DFT results

| Formula | Symmetry | System | Functional | Remark | Result |
|---|---|---|---|---|---|
| Ba3S4SnTe | Cmcm | Nd_{Ba}, multiplicity 4, Wyckoff letter c, fractional position 0, 0.05, 0.25 | r2SCAN+rVV10 with HSE06 band edges | 4f levels left out | ε(+/-) − Ev 1.67 eV; Ec − ε(+/-) 1.09 eV |
| B2Cu2O6Sr(112) slab | I4/mcm | terminated by O (out of 3 O), with B, 2 O, Cu, 2 O (out of 3 O) and Sr2Cu2B2O2 beneath, from the bulk band edges | HSE06 | - | E_vac − E_CBM 2.9 eV |